DFT results

Calculations on KMnF2Cl2 (space group P4/mmm) with DFT-PBEsol yield a formation energy per atom of -1.98 eV atom⁻¹.